First-principles data

LiMgTlO3 in Imm2, No. 44 by DFT-PBEsol -> Voigt–Reuss–Hill shear modulus 47.12 GPa, isotropic Young's modulus in the Voigt–Reuss–Hill (VRH) scheme 122.9 GPa, Voigt-Reuss-Hill Poisson ratio ν_VRH 0.304, isotropic aggregate V_P 4.866 km s⁻¹, shear sound speed (polycrystalline) 2.580 km s⁻¹
Ti2IrNiCu2Al2 in P-4m2, No. 115 by PET-OMat-S (machine-learned potential) -> Voigt–Reuss–Hill shear modulus 49.30 GPa, isotropic Young's modulus in the Voigt–Reuss–Hill (VRH) scheme 134.0 GPa, c11 255.2 GPa, c12 71.82 GPa, c13 145.9 GPa, c33 187.0 GPa
Co2Fe3 in C2/m, No. 12 by MACE-MPA-0 (machine-learned potential) -> Voigt–Reuss–Hill shear modulus 92.18 GPa, isotropic Young's modulus in the Voigt–Reuss–Hill (VRH) scheme 240.9 GPa, Voigt-Reuss-Hill Poisson ratio ν_VRH 0.307, isotropic aggregate V_P 6.385 km s⁻¹, shear sound speed (polycrystalline) 3.372 km s⁻¹, Debye characteristic temperature from elastic data 494.5 K
Ti2PdFeZn2In2 in P-4m2, No. 115 by PET-OMat-S (machine-learned potential) -> Voigt–Reuss–Hill shear modulus 30.13 GPa, isotropic Young's modulus in the Voigt–Reuss–Hill (VRH) scheme 83.06 GPa, c11 180.1 GPa, c12 54.11 GPa, c13 107.8 GPa, c33 126.8 GPa
LiYAuIn in F-43m, No. 216 by DFT-PBEsol -> Voigt–Reuss–Hill shear modulus 47.63 GPa, isotropic Young's modulus in the Voigt–Reuss–Hill (VRH) scheme 120.2 GPa, c11 122.1 GPa, c12 65.24 GPa, c44 67.32 GPa, Voigt-Reuss-Hill Poisson ratio ν_VRH 0.262
Mg2ScZrAu2Ag2 in P-4m2, No. 115 by PET-OMat-S (machine-learned potential) -> Voigt–Reuss–Hill shear modulus 26.75 GPa, isotropic Young's modulus in the Voigt–Reuss–Hill (VRH) scheme 73.04 GPa, c11 137.2 GPa, c12 52.35 GPa, c13 81.15 GPa, c33 109.5 GPa
SnSi5 in P3m1 by PET-OMAD-S (machine-learned potential) -> Voigt–Reuss–Hill shear modulus 37.98 GPa, isotropic Young's modulus in the Voigt–Reuss–Hill (VRH) scheme 97.59 GPa, c11 132.4 GPa, c12 49.38 GPa, c13 42.80 GPa, c33 145.4 GPa
In2Al3As2Sb3 in Imm2, No. 44 by PET-MAD-S 1.6 (machine-learned potential) -> Voigt–Reuss–Hill shear modulus 26.80 GPa, isotropic Young's modulus in the Voigt–Reuss–Hill (VRH) scheme 68.83 GPa, Voigt-Reuss-Hill Poisson ratio ν_VRH 0.284, Vickers hardness (empirical model) 4.047 GPa, isotropic aggregate V_P 4.325 km s⁻¹, shear sound speed (polycrystalline) 2.375 km s⁻¹
In3PSb2 in P3m1 by DFT-PBEsol -> Voigt–Reuss–Hill shear modulus 22.64 GPa, isotropic Young's modulus in the Voigt–Reuss–Hill (VRH) scheme 58.68 GPa, c11 79.84 GPa, c12 34.08 GPa, c13 26.85 GPa, c33 96.47 GPa
TiTaVRh in F-43m by PET-OMAD-S (machine-learned potential) -> Voigt–Reuss–Hill shear modulus 57.68 GPa, isotropic Young's modulus in the Voigt–Reuss–Hill (VRH) scheme 156.7 GPa, c11 303.0 GPa, c12 125.8 GPa, c44 42.98 GPa, Voigt-Reuss-Hill Poisson ratio ν_VRH 0.359
Sc2HfO2 in Immm by MACE-MPA-0 (machine-learned potential) -> Voigt–Reuss–Hill shear modulus 81.85 GPa, isotropic Young's modulus in the Voigt–Reuss–Hill (VRH) scheme 209.5 GPa, Voigt-Reuss-Hill Poisson ratio ν_VRH 0.280, isotropic aggregate V_P 6.073 km s⁻¹, shear sound speed (polycrystalline) 3.359 km s⁻¹, Debye characteristic temperature from elastic data 465.1 K
Ba4H4At3I in I4mm, No. 107 by PET-MAD-S 1.6 (machine-learned potential) -> Voigt–Reuss–Hill shear modulus 12.11 GPa, isotropic Young's modulus in the Voigt–Reuss–Hill (VRH) scheme 30.01 GPa, c11 45.93 GPa, c12 10.12 GPa, c13 14.20 GPa, c33 18.48 GPa
K2AuBr3Cl in Amm2 by DFT-PBEsol -> Voigt–Reuss–Hill shear modulus 6.84 GPa, isotropic Young's modulus in the Voigt–Reuss–Hill (VRH) scheme 17.44 GPa, maximum zone-centre phonon frequency ω_max of the modelled cell 239.7 1/cm, formation energy referenced to the P4/mmm phases of K2AuBr4 and K2AuCl4 0.109 meV/atom, Voigt-Reuss-Hill Poisson ratio ν_VRH 0.275, isotropic aggregate V_P 2.323 km s⁻¹
Hg3Zn3S2Te4 in P3m1, No. 156 by DFT-PBEsol -> Voigt–Reuss–Hill shear modulus 16.85 GPa, isotropic Young's modulus in the Voigt–Reuss–Hill (VRH) scheme 45.38 GPa, c11 68.35 GPa, c12 38.66 GPa, c13 34.04 GPa, c33 95.55 GPa
ordered Si0.5Ge0.5C in P-4m2, No. 115 by DFT-PBEsol -> Voigt–Reuss–Hill shear modulus 167.5 GPa, isotropic Young's modulus in the Voigt–Reuss–Hill (VRH) scheme 394.4 GPa, maximum zone-centre phonon frequency ω_max of the modelled cell 790.8 1/cm, formation energy referenced to the F-43m phases of SiC and GeC 6.702 meV/atom, Voigt-Reuss-Hill Poisson ratio ν_VRH 0.177, isotropic aggregate V_P 9.564 km s⁻¹
HfNbO4 in I4_1md, No. 109 by PET-OMat-S (machine-learned potential) -> Voigt–Reuss–Hill shear modulus 81.41 GPa, isotropic Young's modulus in the Voigt–Reuss–Hill (VRH) scheme 216.1 GPa, c11 417.9 GPa, c12 38.34 GPa, c13 151.9 GPa, c33 360.6 GPa
LaLuNiCu in Amm2 by PET-OMat-S (machine-learned potential) -> Voigt–Reuss–Hill shear modulus 21.02 GPa, isotropic Young's modulus in the Voigt–Reuss–Hill (VRH) scheme 56.63 GPa, Voigt-Reuss-Hill Poisson ratio ν_VRH 0.347, isotropic aggregate V_P 3.272 km s⁻¹, shear sound speed (polycrystalline) 1.585 km s⁻¹, Debye characteristic temperature from elastic data 190.3 K
LiTlGeF6 in P312, No. 149 by PET-OMat-S (machine-learned potential) -> Voigt–Reuss–Hill shear modulus 10.83 GPa, isotropic Young's modulus in the Voigt–Reuss–Hill (VRH) scheme 28.79 GPa, c11 46.21 GPa, c12 21.56 GPa, c13 18.30 GPa, c33 44.77 GPa
CsAuSe2O8 in P-1, No. 2 by DFT-PBEsol -> Voigt–Reuss–Hill shear modulus 6.96 GPa, isotropic Young's modulus in the Voigt–Reuss–Hill (VRH) scheme 17.05 GPa, Voigt-Reuss-Hill Poisson ratio ν_VRH 0.224, isotropic aggregate V_P 2.026 km s⁻¹, shear sound speed (polycrystalline) 1.208 km s⁻¹
Ir2CuPtAl4 in C222, No. 21 by PET-OMAD-S (machine-learned potential) -> Voigt–Reuss–Hill shear modulus 88.44 GPa, isotropic Young's modulus in the Voigt–Reuss–Hill (VRH) scheme 229.2 GPa, maximum zone-centre phonon frequency ω_max of the modelled cell 475.6 1/cm, formation energy referenced to the Cmme phases of IrCuAl2 and IrPtAl2 -26.32 meV/atom, Voigt-Reuss-Hill Poisson ratio ν_VRH 0.296, isotropic aggregate V_P 5.172 km s⁻¹
TaTiRu4Rh2 in P4/mmm, No. 123 by PET-OMat-S (machine-learned potential) -> Voigt–Reuss–Hill shear modulus 107.0 GPa, isotropic Young's modulus in the Voigt–Reuss–Hill (VRH) scheme 280.2 GPa, c11 415.1 GPa, c12 128.4 GPa, c13 202.1 GPa, c33 318.2 GPa
Zn4IrCu in I4/mmm by PET-OMat-S (machine-learned potential) -> Voigt–Reuss–Hill shear modulus 46.06 GPa, isotropic Young's modulus in the Voigt–Reuss–Hill (VRH) scheme 119.7 GPa, Voigt-Reuss-Hill Poisson ratio ν_VRH 0.299
Y2SiSe in R-3m, No. 166 by PET-OMAD-S (machine-learned potential) -> Voigt–Reuss–Hill shear modulus 43.97 GPa, isotropic Young's modulus in the Voigt–Reuss–Hill (VRH) scheme 108.5 GPa, c11 119.5 GPa, c12 34.92 GPa, c13 47.32 GPa, c33 112.6 GPa
Li2YSbTe2Se2 in P2/m, No. 10 by PET-OMAD-S (machine-learned potential) -> Voigt–Reuss–Hill shear modulus 22.69 GPa, isotropic Young's modulus in the Voigt–Reuss–Hill (VRH) scheme 55.89 GPa, maximum zone-centre phonon frequency ω_max of the modelled cell 311.4 1/cm, Voigt-Reuss-Hill Poisson ratio ν_VRH 0.232, isotropic aggregate V_P 3.514 km s⁻¹, shear sound speed (polycrystalline) 2.077 km s⁻¹